PBEsol ΔSCF on r2SCAN+rVV10 geometries gives a C atom (bonded to 2 H, N and C; one of 4 alike) of intact adsorbed SiH2(NEt2)2 on dried amorphous SiO2, with strained, exposed Si and 1.4 free OH per nm² (coverage 0.69 per nm²) (remark: its lab check passed, but had no case like this; one small patch, and a learned potential made the glass; the surface is metastable, as it has a lower form; at best metastable, as a reacted form is lower) a C 1s binding energy (referenced to the vacuum level of the adsorbate-free surface, calibrated to one measured line) of 292.05 eV.